r2SCAN+rVV10 gives LaMg$_4$Ag$_2$ intermetallic (space group P4$_2$/mnm, no. 136) a net magnetic moment μ of 0.00 μB/atom.

r2SCAN gives the (110) surface of TaFe$_2$B$_2$ (tantalum iron boride) (space group I4/mmm, no. 139) a work function φ of 4.20 eV.